Simulation summary

a-InGaZnO4 cooled at a rate of 270 × 10¹² K/s, Zn atom (bonded to 5 O; 1.57 Å from the defect) at an O vacancy (charge +2; the missing O was bonded to 2 In and 2 Zn; nearest metals Zn at 1.6 Å, Zn at 1.9 Å, In at 2.5 Å, In at 2.6 Å and Ga at 3.0 Å); HSE06 on r2SCAN geometries (remark: such values missed their lab check; a learned potential made the glass; includes a lasting rearrangement of the glass); ⁶⁷Zn C_Q 24.1 MHz
amorphous indium gallium zinc oxide with an atomic ratio of In:Ga:Zn = 1:3:6, Zn atom (bonded to 4 O; 2.45 Å from the defect) at interstitial H (charge +1; as a hydroxyl; nearest metals Zn at 2.4 Å, Zn at 2.5 Å, Zn at 2.5 Å, Zn at 2.6 Å and Ga at 2.8 Å); HSE06 on r2SCAN geometries (remark: such values missed their lab check; a learned potential made the glass); ⁶⁷Zn C_Q 20.4 MHz
amorphous indium-zinc oxide (1:5 In:Zn), Zn atom (bonded to 4 O at 1.96 to 2.04 Å), defect-free, melt-quenched sample 1; HSE06 on r2SCAN geometries (remark: such values missed their lab check; a learned potential made the glass); ⁶⁷Zn C_Q 25.6 MHz
amorphous indium gallium zinc oxide with an atomic ratio of In:Ga:Zn = 5:1:6, Zn atom (bonded to 4 O; 2.88 Å from the defect) at an O vacancy holding two H (charge +2; as one H on metal and a hydroxyl; the missing O was bonded to 2 In and 1 Ga; nearest metals Ga at 1.7 Å, In at 2.1 Å, Zn at 3.2 Å, In at 3.3 Å and Zn at 3.4 Å); LAK on r2SCAN geometries (remark: such values missed their lab check; a learned potential made the glass); ⁶⁷Zn C_Q 11.5 MHz
amorphous indium-zinc oxide (1:2 In:Zn), Zn atom (bonded to 4 O at 1.95 to 1.99 Å), defect-free, melt-quenched sample 2; r²SCAN (remark: such values missed their lab check; a learned potential made the glass); ⁶⁷Zn C_Q 9.3 MHz; EFG tensor asymmetry 0.75
amorphous gallium-zinc oxide (1:2 Ga:Zn), Zn atom (bonded to 4 O; 3.57 Å from the defect) at interstitial H (charge -1; as H on metal; nearest metals Zn at 1.6 Å, Zn at 1.7 Å, Zn at 2.9 Å, Ga at 3.0 Å and Zn at 3.2 Å); LAK on r2SCAN geometries (remark: such values missed their lab check; a learned potential made the glass; usually not the lowest form at this charge); ⁶⁷Zn C_Q 27.7 MHz
amorphous indium-zinc oxide (1:1 In:Zn), Zn atom (bonded to 4 O; 3.13 Å from the defect) at an O vacancy (charge 0; the missing O was bonded to 4 In; nearest metals In at 1.7 Å, In at 2.2 Å, In at 2.3 Å, In at 2.6 Å and Zn at 3.1 Å); LAK on r2SCAN geometries (remark: such values missed their lab check; a learned potential made the glass; includes a lasting rearrangement of the glass); ⁶⁷Zn C_Q 16.1 MHz
amorphous indium-zinc oxide (1:3 In:Zn), Zn atom (bonded to 4 O; 3.27 Å from the defect) at an O vacancy holding one H (charge -1; as H on metal; the missing O was bonded to 1 In and 3 Zn; nearest metals In at 1.4 Å, Zn at 1.8 Å, Zn at 2.1 Å, Zn at 2.7 Å and Zn at 3.3 Å); r²SCAN (remark: such values missed their lab check; a learned potential made the glass; it may ionize in a larger cell; metals trap two of the electrons, and in HSE06 such forms are almost never as stable as charge +1); ⁶⁷Zn C_Q 19.7 MHz; EFG tensor asymmetry 0.71
amorphous indium-zinc oxide (2:1 In:Zn), Zn atom (bonded to 4 O; 3.59 Å from the defect) at an O vacancy (charge +2; the missing O was bonded to 1 In and 3 Zn; nearest metals Zn at 2.0 Å, Zn at 2.0 Å, Zn at 2.3 Å, In at 2.7 Å and In at 3.3 Å); LAK on r2SCAN geometries (remark: such values missed their lab check; a learned potential made the glass); ⁶⁷Zn C_Q 19.0 MHz
amorphous indium gallium zinc oxide with an atomic ratio of In:Ga:Zn = 3:1:2, Zn atom (bonded to 4 O; 3.57 Å from the defect) at an O vacancy holding one H (charge +1; as H on metal; the missing O was bonded to 3 In and 1 Ga; nearest metals In at 2.0 Å, In at 2.2 Å, In at 2.3 Å, Ga at 2.8 Å and Zn at 3.2 Å); r²SCAN (remark: such values missed their lab check; a learned potential made the glass); ⁶⁷Zn C_Q -12.8 MHz; EFG tensor asymmetry 0.80
amorphous gallium-zinc oxide (1:5 Ga:Zn), Zn atom (bonded to 4 O at 1.89 to 2.20 Å), defect-free, melt-quenched sample 2; r²SCAN (remark: such values missed their lab check; a learned potential made the glass); ⁶⁷Zn C_Q 21.0 MHz; EFG tensor asymmetry 0.84
amorphous indium gallium zinc oxide with an atomic ratio of In:Ga:Zn = 1:1:4, Zn atom (bonded to 4 O and 1 H; to 5 O without the defect; 1.78 Å from the defect) at interstitial H (charge -1; as H on metal; nearest metals Zn at 1.6 Å, Zn at 1.8 Å, In at 2.9 Å, Zn at 3.0 Å and In at 3.3 Å); LAK on r2SCAN geometries (remark: such values missed their lab check; a learned potential made the glass; usually not the lowest form at this charge; the sign means little, as η is near 1); ⁶⁷Zn C_Q -17.1 MHz
amorphous gallium-zinc oxide (2:1 Ga:Zn), Zn atom (bonded to 5 O at 1.91 to 2.49 Å), defect-free, melt-quenched sample 2; HSE06 on r2SCAN geometries (remark: such values missed their lab check; a learned potential made the glass); ⁶⁷Zn C_Q -29.4 MHz
amorphous indium gallium zinc oxide with an atomic ratio of In:Ga:Zn = 1:2:1, Zn atom (bonded to 4 O at 1.90 to 2.02 Å), defect-free, melt-quenched sample 4; HSE06 on r2SCAN geometries (remark: such values missed their lab check; a learned potential made the glass); ⁶⁷Zn C_Q 19.4 MHz